Simulation summary

compound & symmetry & system & method & result \\
\hline
Na2TlLuO4 & P2/m & - & HSE & calculated band gap 2.55 eV \\
orthorhombic Sc3Co4Si4 & Immm & no spin & r²SCAN & formation energy -0.68 eV/atom \\